Relaxed structures from a DFT study of HBr adsorbed on amorphous Ta2O5 with 4.7 OH per nm²

They can include metastable forms and reference structures, such as a clean host or a free molecule. Learned potentials proposed many of the starting structures, and made any amorphous part.

A slab (BrH13O66Ta24), relaxed in r2SCAN+rVV10 with the first 49 atoms held:
104
Lattice="11.1278 0 0 -0.443 11.4116 0 0 0 29" pbc="T T F"
H 3.724 9.519 5
H 2.882 7.387 5.176
O 2.842 9.295 5.318
O 2.924 6.495 5.567
H 0.595 9.244 5.573
H 1.855 0.684 6.546
O 0.745 9.534 6.479
H 6.773 5.905 6.679
O 9.882 7.999 6.74
O 7.698 6.181 6.752
O 4.599 10.291 6.785
O 2.536 0.328 7.125
O 4.84 5.154 7.054
Ta 2.679 9.712 7.248
Ta 3.183 6.081 7.387
O 7.596 0.341 7.471
O 9.711 10.951 7.577
H 5.228 4.593 7.747
O 1.61 5.16 7.701
O 10.525 2.332 7.774
O 10.202 5.142 7.752
Ta 9.133 6.652 7.841
O 3.209 7.957 7.753
Ta 5.841 0.005 8.033
O 1.934 2.64 7.963
Ta 10.502 9.309 8.037
O 4.866 1.625 8.154
Ta 9.224 1.087 8.33
Ta 0.371 3.85 8.551
O 7.918 2.576 8.663
O 1.227 9.525 8.707
Ta 3.028 1.444 8.814
O 8.508 8.423 8.819
O 3.427 10.754 8.916
O -0.254 7.551 9.128
O 3.652 5.793 9.381
O 8.093 5.995 9.474
O 5.946 4.169 9.618
O 5.814 10.594 9.649
Ta 7.89 4.029 9.814
O 9.86 3.814 9.904
O 9.649 0.663 10.041
O 5.704 8.032 9.97
O 10.435 9.963 10.014
O 1.763 1.004 10.234
O 3.557 2.826 10.165
O 1.224 3.877 10.188
Ta 7.494 7.897 10.373
O 2.809 8.551 10.393
Ta 0.811 8.418 10.547
Ta 4.327 4.612 10.555
Ta 4.376 9.515 10.612
Ta -0.205 11.397 11.219
O 1.225 6.753 11.398
O 7.709 9.405 11.467
O 3.761 11.208 11.518
O -0.035 2.031 11.559
O 8.015 3.509 11.585
Ta 1.965 2.703 11.708
O 10.204 8.09 11.709
O 0.991 9.977 11.727
O 2.902 4.596 11.941
O 5.378 5.473 11.914
Ta 10.039 3.591 11.955
O 10.003 5.423 11.996
O 7.701 6.815 11.994
O 4.832 9.012 12.339
O 3.573 2.289 12.68
O 9.701 11.115 12.692
O 1.633 0.872 12.762
O 0.803 3.877 12.912
Ta 1.777 5.861 13.026
Ta 3.48 0.374 13.093
Ta 9.666 7.017 13.089
O 3.075 7.189 13.183
Ta 8.201 10.154 13.163
O 6.703 11.288 13.248
Ta 6.498 5.951 13.342
O 9.384 3.17 13.73
O 0.171 6.668 13.915
O 8.672 8.485 13.967
O 2.904 10.072 14.02
O 8.361 5.685 14.134
Ta 4.015 8.546 14.147
O 5.684 7.271 14.254
H 0.672 3.104 14.449
O 6.313 4.34 14.367
O 4.835 0.796 14.461
O 2.413 5.313 14.801
Ta 8.068 3.788 14.9
Ta 6.541 0.361 15.071
O 5.426 9.7 15.141
O 7.382 2.043 15.22
O 8.007 10.757 15.173
H 2.082 4.598 15.357
H 6.098 9.109 15.502
H 3.018 6.855 15.732
O 3.359 7.772 15.745
Br 0.745 2.55 15.815
H 8.43 10.344 15.928
O 8.664 4.232 16.623
O 6.359 0.172 16.965
H 9.51 3.966 17.001
H 5.491 10.867 17.44

A slab (BrH13O66Ta24), relaxed in r2SCAN+rVV10 with the first 49 atoms held:
104
Lattice="11.1278 0 0 -0.443 11.4116 0 0 0 29" pbc="T T F"
H 3.724 9.519 5
H 2.882 7.387 5.176
O 2.842 9.295 5.318
O 2.924 6.495 5.567
H 0.595 9.244 5.573
H 1.855 0.684 6.546
O 0.745 9.534 6.479
H 6.773 5.905 6.679
O 9.882 7.999 6.74
O 7.698 6.181 6.752
O 4.599 10.291 6.785
O 2.536 0.328 7.125
O 4.84 5.154 7.054
Ta 2.679 9.712 7.248
Ta 3.183 6.081 7.387
O 7.596 0.341 7.471
O 9.711 10.951 7.577
H 5.228 4.593 7.747
O 1.61 5.16 7.701
O 10.525 2.332 7.774
O 10.202 5.142 7.752
Ta 9.133 6.652 7.841
O 3.209 7.957 7.753
Ta 5.841 0.005 8.033
O 1.934 2.64 7.963
Ta 10.502 9.309 8.037
O 4.866 1.625 8.154
Ta 9.224 1.087 8.33
Ta 0.371 3.85 8.551
O 7.918 2.576 8.663
O 1.227 9.525 8.707
Ta 3.028 1.444 8.814
O 8.508 8.423 8.819
O 3.427 10.754 8.916
O -0.254 7.551 9.128
O 3.652 5.793 9.381
O 8.093 5.995 9.474
O 5.946 4.169 9.618
O 5.814 10.594 9.649
Ta 7.89 4.029 9.814
O 9.86 3.814 9.904
O 9.649 0.663 10.041
O 5.704 8.032 9.97
O 10.435 9.963 10.014
O 1.763 1.004 10.234
O 3.557 2.826 10.165
O 1.224 3.877 10.188
Ta 7.494 7.897 10.373
O 2.809 8.551 10.393
Ta 4.326 4.606 10.543
Ta 0.811 8.421 10.55
Ta 4.372 9.524 10.608
Ta -0.192 11.398 11.21
O 1.201 6.77 11.413
O 7.676 9.4 11.51
O 3.77 11.229 11.508
O -0.052 2.02 11.567
O 8.011 3.507 11.587
Ta 1.949 2.726 11.724
O 10.155 8.123 11.734
O 0.981 9.973 11.738
O 2.919 4.613 11.944
O 9.976 5.422 11.928
O 5.371 5.495 11.878
Ta 10.039 3.562 11.993
O 7.691 6.816 11.979
O 4.83 9.033 12.334
O 3.571 2.32 12.692
O 9.683 11.13 12.681
O 1.647 0.878 12.759
O 0.786 3.928 12.828
Ta 1.803 5.858 13.031
Ta 9.688 6.927 13.035
Ta 3.507 0.405 13.089
O 7.207 0.054 13.217
O 3.068 7.205 13.217
Ta 8.152 10.249 13.151
Ta 6.483 5.949 13.309
O 9.404 3.22 13.774
O 0.158 6.62 13.909
O 8.642 8.472 14.01
O 2.919 10.102 14.006
O 8.336 5.716 14.123
O 5.647 7.249 14.207
Ta 4.036 8.579 14.157
O 6.3 4.304 14.29
O 4.868 0.812 14.463
O 2.367 5.259 14.805
Ta 8.017 3.811 14.923
H 8.325 8.271 14.968
Ta 6.562 0.368 15.112
O 5.505 9.709 15.052
O 8.009 10.749 15.158
O 7.403 2.064 15.314
H 1.912 4.598 15.333
H 6.056 9.144 15.647
O 3.392 7.844 15.77
H 3.064 6.933 15.853
H 8.201 10.134 15.897
O 8.539 4.431 16.606
H 8.449 5.345 16.922
Br 7.705 8.067 16.87
O 6.385 0.106 16.966
H 5.958 10.778 17.578

A slab (BrH13O66Ta24), relaxed in r2SCAN+rVV10 with the first 49 atoms held:
104
Lattice="11.1278 0 0 -0.443 11.4116 0 0 0 29" pbc="T T F"
H 3.724 9.519 5
H 2.882 7.387 5.176
O 2.842 9.295 5.318
O 2.924 6.495 5.567
H 0.595 9.244 5.573
H 1.855 0.684 6.546
O 0.745 9.534 6.479
H 6.773 5.905 6.679
O 9.882 7.999 6.74
O 7.698 6.181 6.752
O 4.599 10.291 6.785
O 2.536 0.328 7.125
O 4.84 5.154 7.054
Ta 2.679 9.712 7.248
Ta 3.183 6.081 7.387
O 7.596 0.341 7.471
O 9.711 10.951 7.577
H 5.228 4.593 7.747
O 1.61 5.16 7.701
O 10.525 2.332 7.774
O 10.202 5.142 7.752
Ta 9.133 6.652 7.841
O 3.209 7.957 7.753
Ta 5.841 0.005 8.033
O 1.934 2.64 7.963
Ta 10.502 9.309 8.037
O 4.866 1.625 8.154
Ta 9.224 1.087 8.33
Ta 0.371 3.85 8.551
O 7.918 2.576 8.663
O 1.227 9.525 8.707
Ta 3.028 1.444 8.814
O 8.508 8.423 8.819
O 3.427 10.754 8.916
O -0.254 7.551 9.128
O 3.652 5.793 9.381
O 8.093 5.995 9.474
O 5.946 4.169 9.618
O 5.814 10.594 9.649
Ta 7.89 4.029 9.814
O 9.86 3.814 9.904
O 9.649 0.663 10.041
O 5.704 8.032 9.97
O 10.435 9.963 10.014
O 1.763 1.004 10.234
O 3.557 2.826 10.165
O 1.224 3.877 10.188
Ta 7.494 7.897 10.373
O 2.809 8.551 10.393
Ta 0.811 8.419 10.548
Ta 4.325 4.614 10.553
Ta 4.376 9.513 10.615
Ta -0.205 11.4 11.216
O 1.221 6.757 11.403
O 7.707 9.41 11.462
O 3.756 11.201 11.521
O -0.041 2.03 11.559
O 8.019 3.515 11.591
Ta 1.958 2.712 11.714
O 10.203 8.103 11.717
O 0.994 9.98 11.725
O 2.92 4.593 11.948
O 5.372 5.516 11.89
Ta 10.053 3.603 11.956
O 9.965 5.439 11.989
O 7.695 6.827 12
O 4.821 8.998 12.345
O 3.568 2.279 12.685
O 9.702 11.116 12.694
O 1.62 0.869 12.761
O 0.791 3.92 12.838
Ta 1.756 5.838 13.029
Ta 3.463 0.367 13.09
Ta 9.659 7.023 13.088
O 3.069 7.16 13.218
Ta 8.201 10.154 13.158
O 6.696 11.285 13.243
Ta 6.484 5.963 13.328
O 9.433 3.162 13.756
O 0.158 6.668 13.914
O 8.655 8.487 13.968
O 2.899 10.064 14.021
O 8.339 5.678 14.144
Ta 4.001 8.531 14.153
O 6.285 4.309 14.285
O 5.671 7.263 14.272
O 4.824 0.785 14.466
H 10.968 2.466 14.813
O 2.346 5.247 14.804
Ta 8.029 3.785 14.861
Ta 6.528 0.347 15.06
O 5.419 9.699 15.147
O 7.382 2.039 15.203
O 8.006 10.763 15.167
H 1.955 4.502 15.275
H 6.091 9.104 15.503
H 2.998 6.873 15.787
O 3.349 7.782 15.77
Br 0.688 2.182 15.941
H 8.428 10.342 15.92
O 8.548 4.244 16.608
O 6.375 0.184 16.965
H 8.8 3.645 17.316
H 5.513 10.882 17.448

A slab (BrH13O66Ta24), relaxed in r2SCAN+rVV10 with the first 49 atoms held:
104
Lattice="11.1278 0 0 -0.443 11.4116 0 0 0 29" pbc="T T F"
H 3.724 9.519 5
H 2.882 7.387 5.176
O 2.842 9.295 5.318
O 2.924 6.495 5.567
H 0.595 9.244 5.573
H 1.855 0.684 6.546
O 0.745 9.534 6.479
H 6.773 5.905 6.679
O 9.882 7.999 6.74
O 7.698 6.181 6.752
O 4.599 10.291 6.785
O 2.536 0.328 7.125
O 4.84 5.154 7.054
Ta 2.679 9.712 7.248
Ta 3.183 6.081 7.387
O 7.596 0.341 7.471
O 9.711 10.951 7.577
H 5.228 4.593 7.747
O 1.61 5.16 7.701
O 10.525 2.332 7.774
O 10.202 5.142 7.752
Ta 9.133 6.652 7.841
O 3.209 7.957 7.753
Ta 5.841 0.005 8.033
O 1.934 2.64 7.963
Ta 10.502 9.309 8.037
O 4.866 1.625 8.154
Ta 9.224 1.087 8.33
Ta 0.371 3.85 8.551
O 7.918 2.576 8.663
O 1.227 9.525 8.707
Ta 3.028 1.444 8.814
O 8.508 8.423 8.819
O 3.427 10.754 8.916
O -0.254 7.551 9.128
O 3.652 5.793 9.381
O 8.093 5.995 9.474
O 5.946 4.169 9.618
O 5.814 10.594 9.649
Ta 7.89 4.029 9.814
O 9.86 3.814 9.904
O 9.649 0.663 10.041
O 5.704 8.032 9.97
O 10.435 9.963 10.014
O 1.763 1.004 10.234
O 3.557 2.826 10.165
O 1.224 3.877 10.188
Ta 7.494 7.897 10.373
O 2.809 8.551 10.393
Ta 4.332 4.615 10.549
Ta 0.823 8.389 10.564
Ta 4.347 9.565 10.67
Ta -0.194 11.379 11.168
O 1.252 6.745 11.429
O -0.028 2.027 11.548
O 7.745 9.406 11.469
O 8.012 3.526 11.591
Ta 1.947 2.753 11.677
O 1.004 9.974 11.692
O 3.743 11.162 11.692
O 10.232 8.108 11.759
O 2.913 4.6 11.928
O 5.382 5.466 11.911
Ta 10.048 3.587 11.971
O 9.983 5.427 11.988
O 7.71 6.815 12.008
O 4.859 8.933 12.353
O 3.528 2.268 12.655
O 9.797 11.095 12.706
O 1.578 0.813 12.793
O 0.793 3.907 12.825
Ta 1.787 5.829 13.09
Ta 9.692 6.991 13.108
Ta 8.311 10.105 13.149
Ta 6.535 5.889 13.325
O 3.041 7.19 13.338
O 6.913 11.329 13.288
Ta 3.634 0.467 13.362
H 1.099 0.981 13.63
O 9.436 3.141 13.747
O 0.186 6.624 13.956
O 8.699 8.44 14.007
O 3.036 10.065 14.073
O 8.39 5.66 14.162
Ta 4.107 8.528 14.178
O 6.379 4.22 14.294
O 5.708 7.16 14.282
O 5.165 0.819 14.412
O 2.431 5.047 14.735
Ta 8.119 3.781 14.919
H 2.356 4.143 15.067
O 5.633 9.657 15.065
Ta 6.813 0.309 15.153
O 8.221 10.729 15.206
O 7.578 2.014 15.403
H 6.23 9.032 15.495
Br 2.304 1.327 15.586
O 3.546 7.868 15.881
H 8.617 10.234 15.929
H 3.234 6.967 16.03
O 8.651 4.337 16.639
O 6.475 0.027 17.006
H 8.884 3.8 17.399
H 5.528 10.745 17.436

A slab (BrH13O66Ta24), relaxed in r2SCAN+rVV10 with the first 49 atoms held:
104
Lattice="11.1278 0 0 -0.443 11.4116 0 0 0 29" pbc="T T F"
H 3.724 9.519 5
H 2.882 7.387 5.176
O 2.842 9.295 5.318
O 2.924 6.495 5.567
H 0.595 9.244 5.573
H 1.855 0.684 6.546
O 0.745 9.534 6.479
H 6.773 5.905 6.679
O 9.882 7.999 6.74
O 7.698 6.181 6.752
O 4.599 10.291 6.785
O 2.536 0.328 7.125
O 4.84 5.154 7.054
Ta 2.679 9.712 7.248
Ta 3.183 6.081 7.387
O 7.596 0.341 7.471
O 9.711 10.951 7.577
H 5.228 4.593 7.747
O 1.61 5.16 7.701
O 10.525 2.332 7.774
O 10.202 5.142 7.752
Ta 9.133 6.652 7.841
O 3.209 7.957 7.753
Ta 5.841 0.005 8.033
O 1.934 2.64 7.963
Ta 10.502 9.309 8.037
O 4.866 1.625 8.154
Ta 9.224 1.087 8.33
Ta 0.371 3.85 8.551
O 7.918 2.576 8.663
O 1.227 9.525 8.707
Ta 3.028 1.444 8.814
O 8.508 8.423 8.819
O 3.427 10.754 8.916
O -0.254 7.551 9.128
O 3.652 5.793 9.381
O 8.093 5.995 9.474
O 5.946 4.169 9.618
O 5.814 10.594 9.649
Ta 7.89 4.029 9.814
O 9.86 3.814 9.904
O 9.649 0.663 10.041
O 5.704 8.032 9.97
O 10.435 9.963 10.014
O 1.763 1.004 10.234
O 3.557 2.826 10.165
O 1.224 3.877 10.188
Ta 7.494 7.897 10.373
O 2.809 8.551 10.393
Ta 4.368 9.522 10.542
Ta 4.343 4.628 10.56
Ta 0.795 8.439 10.566
Ta 0.183 0.003 11.248
O 1.22 6.744 11.389
O 7.72 9.444 11.377
O -0.048 2.037 11.546
O 3.75 11.117 11.53
O 8.015 3.503 11.579
Ta 1.958 2.676 11.688
O 1.01 10.002 11.706
O 5.364 5.592 11.878
O 10.246 8.11 11.869
Ta 10.052 3.649 11.973
O 2.95 4.529 11.954
O 7.704 6.811 11.975
O 9.909 5.47 12.085
O 4.892 8.978 12.323
O 3.573 2.186 12.64
O 9.648 11.08 12.666
O 1.572 0.855 12.789
O 0.817 3.894 12.833
Ta 1.725 5.779 12.968
Ta 3.398 0.303 13.079
O 3.039 7.177 13.143
Ta 8.106 10.13 13.148
O 6.566 11.204 13.213
Ta 6.483 6.016 13.336
Ta 9.658 7.094 13.264
O 9.41 3.176 13.741
O 8.163 8.39 13.82
O 0.178 6.356 13.912
Ta 4.052 8.506 13.95
O 2.875 9.976 13.995
O 6.27 4.293 14.121
O 8.301 5.699 14.209
O 5.503 7.142 14.395
O 4.72 0.714 14.484
Ta 7.98 3.752 14.799
O 2.524 5.351 14.785
Ta 6.452 0.305 15.044
O 7.26 2.021 15.103
O 7.938 10.779 15.135
Br 10.676 8.823 15.203
O 5.348 9.626 15.17
H 2.043 4.715 15.325
H 2.799 6.752 15.515
H 6.055 9.047 15.48
O 2.973 7.735 15.727
H 2.086 8.139 15.777
H 8.485 10.381 15.824
O 8.434 4.128 16.59
O 6.315 0.192 16.949
H 8.312 3.542 17.342
H 5.559 10.869 17.479

A slab (BrH13O66Ta24), relaxed in r2SCAN+rVV10 with the first 49 atoms held:
104
Lattice="11.1278 0 0 -0.443 11.4116 0 0 0 29" pbc="T T F"
H 3.724 9.519 5
H 2.882 7.387 5.176
O 2.842 9.295 5.318
O 2.924 6.495 5.567
H 0.595 9.244 5.573
H 1.855 0.684 6.546
O 0.745 9.534 6.479
H 6.773 5.905 6.679
O 9.882 7.999 6.74
O 7.698 6.181 6.752
O 4.599 10.291 6.785
O 2.536 0.328 7.125
O 4.84 5.154 7.054
Ta 2.679 9.712 7.248
Ta 3.183 6.081 7.387
O 7.596 0.341 7.471
O 9.711 10.951 7.577
H 5.228 4.593 7.747
O 1.61 5.16 7.701
O 10.525 2.332 7.774
O 10.202 5.142 7.752
Ta 9.133 6.652 7.841
O 3.209 7.957 7.753
Ta 5.841 0.005 8.033
O 1.934 2.64 7.963
Ta 10.502 9.309 8.037
O 4.866 1.625 8.154
Ta 9.224 1.087 8.33
Ta 0.371 3.85 8.551
O 7.918 2.576 8.663
O 1.227 9.525 8.707
Ta 3.028 1.444 8.814
O 8.508 8.423 8.819
O 3.427 10.754 8.916
O -0.254 7.551 9.128
O 3.652 5.793 9.381
O 8.093 5.995 9.474
O 5.946 4.169 9.618
O 5.814 10.594 9.649
Ta 7.89 4.029 9.814
O 9.86 3.814 9.904
O 9.649 0.663 10.041
O 5.704 8.032 9.97
O 10.435 9.963 10.014
O 1.763 1.004 10.234
O 3.557 2.826 10.165
O 1.224 3.877 10.188
Ta 7.494 7.897 10.373
O 2.809 8.551 10.393
Ta 0.808 8.479 10.522
Ta 4.342 4.613 10.552
Ta 4.382 9.505 10.612
Ta 0.228 0.018 11.222
O 1.267 6.737 11.343
O 7.719 9.404 11.467
O 3.805 11.194 11.529
O -0.052 2.03 11.576
O 7.972 3.519 11.573
Ta 1.941 2.712 11.714
O 1.01 10.002 11.702
O 10.282 8.076 11.751
O 5.397 5.51 11.88
Ta 9.982 3.564 12.04
O 2.939 4.592 11.981
O 9.982 5.418 12.028
O 7.731 6.829 12.002
O 4.775 8.918 12.338
O 3.552 2.292 12.71
O 9.719 11.1 12.697
O 1.636 0.861 12.756
O 0.796 3.918 12.835
Ta 1.672 5.849 12.891
Ta 3.496 0.368 13.09
Ta 9.662 7.004 13.113
Ta 8.203 10.165 13.165
O 6.724 11.322 13.233
Ta 6.53 5.916 13.333
O 3.004 7.04 13.424
O 9.311 3.166 13.724
O 0.191 6.628 13.937
O 8.672 8.494 13.962
O 2.93 10.04 13.981
O 6.374 4.252 14.229
O 8.362 5.726 14.201
Ta 4.027 8.506 14.17
O 5.64 7.176 14.277
O 4.848 0.796 14.45
H 2.77 4.212 14.961
O 2.14 4.944 14.97
O 5.482 9.675 15.044
Ta 6.574 0.395 15.066
Ta 8.066 3.853 15.085
O 8.02 10.774 15.167
O 7.415 2.053 15.289
H 1.304 4.587 15.358
H 6.133 9.099 15.462
O 3.424 7.977 15.902
H 8.438 10.371 15.931
H 2.995 7.157 16.158
Br 10.439 3.997 16.37
O 7.521 4.485 16.789
O 6.322 0.103 16.935
H 5.432 10.771 17.344
H 8.089 4.638 17.548

A slab (BrH13O66Ta24), relaxed in r2SCAN+rVV10 with the first 49 atoms held:
104
Lattice="11.1278 0 0 -0.443 11.4116 0 0 0 29" pbc="T T F"
H 3.724 9.519 5
H 2.882 7.387 5.176
O 2.842 9.295 5.318
O 2.924 6.495 5.567
H 0.595 9.244 5.573
H 1.855 0.684 6.546
O 0.745 9.534 6.479
H 6.773 5.905 6.679
O 9.882 7.999 6.74
O 7.698 6.181 6.752
O 4.599 10.291 6.785
O 2.536 0.328 7.125
O 4.84 5.154 7.054
Ta 2.679 9.712 7.248
Ta 3.183 6.081 7.387
O 7.596 0.341 7.471
O 9.711 10.951 7.577
H 5.228 4.593 7.747
O 1.61 5.16 7.701
O 10.525 2.332 7.774
O 10.202 5.142 7.752
Ta 9.133 6.652 7.841
O 3.209 7.957 7.753
Ta 5.841 0.005 8.033
O 1.934 2.64 7.963
Ta 10.502 9.309 8.037
O 4.866 1.625 8.154
Ta 9.224 1.087 8.33
Ta 0.371 3.85 8.551
O 7.918 2.576 8.663
O 1.227 9.525 8.707
Ta 3.028 1.444 8.814
O 8.508 8.423 8.819
O 3.427 10.754 8.916
O -0.254 7.551 9.128
O 3.652 5.793 9.381
O 8.093 5.995 9.474
O 5.946 4.169 9.618
O 5.814 10.594 9.649
Ta 7.89 4.029 9.814
O 9.86 3.814 9.904
O 9.649 0.663 10.041
O 5.704 8.032 9.97
O 10.435 9.963 10.014
O 1.763 1.004 10.234
O 3.557 2.826 10.165
O 1.224 3.877 10.188
Ta 7.494 7.897 10.373
O 2.809 8.551 10.393
Ta 4.358 9.536 10.548
Ta 4.323 4.608 10.55
Ta 0.79 8.418 10.561
Ta -0.221 11.402 11.233
O 1.259 6.763 11.435
O 7.698 9.386 11.491
O 3.775 11.163 11.526
O -0.04 2.031 11.565
O 8.002 3.512 11.59
Ta 1.953 2.715 11.718
O 10.225 8.066 11.724
O 0.99 9.983 11.717
O 5.383 5.498 11.866
Ta 10.021 3.574 12.005
O 2.921 4.593 11.96
O 9.99 5.408 11.985
O 7.712 6.799 11.978
O 4.882 9.004 12.311
O 3.588 2.261 12.65
O 9.681 11.1 12.697
O 1.627 0.871 12.781
O 0.805 3.906 12.871
Ta 1.721 5.813 13.041
Ta 3.477 0.369 13.098
Ta 9.639 6.987 13.096
Ta 8.18 10.141 13.202
Ta 6.512 5.908 13.305
O 3.005 7.186 13.313
O 6.679 11.272 13.275
O 9.391 3.151 13.769
O 0.137 6.609 13.935
O 2.879 10.005 13.945
O 8.664 8.452 13.952
Ta 4.095 8.568 13.974
O 8.336 5.643 14.13
O 5.655 7.207 14.187
O 6.279 4.25 14.259
O 4.779 0.749 14.499
O 2.421 5.312 14.845
Ta 7.982 3.719 14.901
Ta 6.497 0.264 15.125
O 5.35 9.647 15.111
O 7.346 1.974 15.249
O 7.941 10.629 15.215
H 2.029 4.593 15.349
H 3.186 6.699 15.689
H 5.803 9.103 15.848
O 3.557 7.607 15.862
H 8.118 9.979 15.91
H 4.295 7.554 16.516
O 8.5 4.258 16.613
O 6.362 0.005 16.982
H 8.311 5.081 17.079
Br 6.454 8.05 17.419
H 5.989 10.617 17.527
